[HSE06] Pb3Sn2S5 in R-3m, No. 166: formation enthalpy = -0.48 eV/atom
[rVV10] CuZnI3Br in P1, No. 1: V/N = 33.1 Å³ per atom